DFT results

Q: What does DFT-r2SCAN give for Ta segregated at the fcc Ir Σ5 (210)[001] symmetric tilt GB (substituting for Ir, 6.05 solute atoms per nm²)?
A: The smallest distance between an tantalum atom and any iridium atom is 2.61 Å, the QTAIM (Bader) atomic charge of the Ta solute is 1.75 e and the Δδ$_n$ (normal expansion, relative to clean GB) is 0.08 Å.

Q: What does PBE0-D3(BJ)//ωB97X-D3(BJ) give for gaseous W(NH2) (name: amidotungsten) (remark: not checked against measurements; a ground state's spin is unsure)?
A: The vertical ionisation energy (VIE) is 6.61 eV, the adiabatic IE is 6.60 eV, the vertical electron affinity EA_v is 0.53 eV and the adiabatic electron affinity EA_ad is 0.61 eV.

Q: What does DFT-HSE06 give for a vacancy of O in Si2N2O [Cmc21] (charge +1, spin 1/2, about Cs symmetry, nucleus: O with 2 Si at 1.62 to 1.63 Å, 4.13 Å from the atom with the most spin, mean of 2 alike) (remark: this charge is never the stable one)?
A: The Fermi contact hyperfine coupling a$_{iso}$ of ¹⁷O is -1.49 MHz, the anisotropic ¹⁷O hyperfine coupling constant b (A∥ = a + 2b) is -0.54 MHz, the eQV_zz/h at the ¹⁷O nucleus is -5.48 MHz, the EFG asymmetry parameter η is 0.07, the spin-up minus spin-down electron count in the atom's Voronoi cell is 0.003 electrons and the p-orbital spin population in the atom's PAW sphere is 0.002 electrons.

Task: estimate the transition-state theory on r²SCAN+rVV10 result for the reaction C5HF6O2* + H2 → Hhfac + H* at a full inhibitor layer of hexafluoroacetylacetone (enol) (bound by Hhfac → C5HO2F6* + ½ H2; 2.7 per nm²) on bare copper(111) (1.48 nm² cell, gas at 10 Pa) (remark: this method missed its lab check on layers' densities and losses).
Answer: E$_a$ for desorption of the gaseous product (Arrhenius, 250 °C) 0.88 eV, log10 of the attempt frequency for desorption of the volatile product in s⁻¹ at 250 °C 17.5 and log10 of the desorption rate constant of the gaseous product in s⁻¹ at 250 °C 9.0

Task: estimate the r²SCAN + defect scattering theory result for a Cl$_\text{i}$ center in cubic niobium (Nb) [Im$\bar{3}$m, cubic].
Answer: residual resistivity per atomic percent in the dilute limit 7.50 μΩ cm per at.%

Q: What does PBEsol on HSE06 geometries give for a nearest-neighbor F$_\text{i}$–Mg$_\text{Zn}$ pair in monoclinic IGZO (InGaZnO$_4$) [P2/m, monoclinic] (Ga and Zn ordered in rows, charge 0, spin 1/2, about C1 symmetry, nucleus: Ga with 5 O at 1.88 to 2.12 Å, 3.55 Å from the atom with the most spin) (remark: a lower, rearranged state exists; the isotropic part lacks core polarization)?
A: The ⁶⁹Ga isotropic hyperfine coupling is -30.3 MHz and the b(⁶⁹Ga) (axial hf term, A∥ = a + 2b) is 2.99 MHz.

Task: estimate the DFT-HSE06 result for a Pt$_\text{Si}$ center in silicon (Si) (charge -1, spin 1/2, about C1 symmetry, nucleus: Pt with 4 Si at 2.31 to 2.34 Å, part of the defect and with the most spin) (remark: transition-metal guests' couplings missed their lab check; not the lowest state that a search found; the ground state is unsure; much of the isotropic part may be the PAW potential's error; the orbital term is left out, and may be large).
Answer: smallest-magnitude principal value of the ¹⁹⁵Pt hyperfine tensor 243 MHz, ¹⁹⁵Pt hyperfine A-tensor eigenvalue of intermediate magnitude -431 MHz, ¹⁹⁵Pt hyperfine A-tensor eigenvalue of greatest magnitude -735 MHz and core-polarization part of the isotropic ¹⁹⁵Pt hyperfine coupling -138 MHz

Q: What does LAK on r²SCAN geometries give for Ge-doped GaN (P63mc, 2.08% of Ga sites substituted, 9.2×10²⁰ cm⁻³) (periodic array of neutral dopants, at the undoped r2SCAN lattice, no spin-orbit coupling) (remark: the same calculation in HSE06 missed its lab check)?
A: The Fermi level relative to the valence band maximum is 3.781 eV, the absorption-edge blueshift is 1.237 eV, the electron conductivity effective mass is 0.421 m0 and the unscreened plasma frequency is 1.73 eV.

Q: What does ωB97M-V//r²SCAN+rVV10 give for the reaction Hf(OiPr)4 → Hf(OiPr)3* + OiPr* (Hf(OiPr)4 = tetraisopropoxohafnium) on model native oxide of W: a-WO$_3$, 4.1 OH nm⁻² (1.46 nm² cell) (remark: r2SCAN+rVV10 missed its lab check on barriers; one patch of a glass that a learned potential made)?
A: The activation barrier from the adsorbed state is 1.06 eV and the apparent barrier (transition state vs. separated reactants) is -1.38 eV.

Task: estimate the ωB97M-V//ωB97X-D3(BJ) result for gaseous PdOCl (name: chlorooxopalladium).
Answer: energy change of the anion on relaxation from the neutral geometry -0.07 eV

Q: What does ωB97M-V//ωB97X-D3(BJ) give for gaseous GeCl(PMe3) (name: chloro(trimethylphosphine)germanium) (remark: not checked against measurements)?
A: The adiabatic IE is 6.01 eV.

Task: estimate the DFT-PBEsol result for wurtzite ZnO doped with 66.7% Mg on the cation sites ((0001) film at +2% biaxial strain, one quasi-random Mg32Zn16O48 cell, single domain) (remark: the same calculation in r2SCAN+rVV10 missed its lab check).
Answer: effective piezoelectric coefficient d$_{33}$,f of a clamped film along the film normal 23.32 pm/V